Compound  Space group  Method  Remark  CoSi2–RhSi2 mixing energy (Fm-3m endmembers as reference) [meV atom⁻¹]
tetragonal CoRhSi4  #123  DFT (PBEsol)  doubtful: the cell and its end members may not have kept one structure  -2.425
cubic CoRh3Si8  #221  r2SCAN meta-GGA  doubtful  -4.566
Co3RhSi8  Pm-3m  r²SCAN+rVV10  doubtful: it includes the strain energy of another functional's geometry  5.891